When Y on Ga's site at the threading edge (a-type) dislocation in GaN (space group P63mc) (Burgers vector 1/3⟨11-20⟩, line along [0001], glide plane (1-100), core structure: 8 ring, one defect per 10.4 Å of line) is calculated with HSE06 on r²SCAN geometries (remark: not checked against measurements), the most stable charge state (at the core, Fermi level at mid-gap) is 0.00 e and the most stable charge state (in the bulk, Fermi level at mid-gap) is 0.00 e. When the band of the O-H stretch of hydrogen-bonded OH bonded to Si (one mode per cell) at the reacting site after the step Ta-O-H* + HfCl4 → Ta-O-HfCl3* + HCl (earlier: TaCl5 binds at O-H and loses Cl as HCl, then H2O replaces the grafted group's Cl with OH, releasing HCl (four times)) on SiO2(101) (α-cristobalite, 4.9 single silanols/nm²) (cell area 1.6 nm²) is calculated with PBEsol (remark: not checked against measurements; the product may have lower forms), the infrared intensity (per cell, field normal to the surface) is 240 km/mol.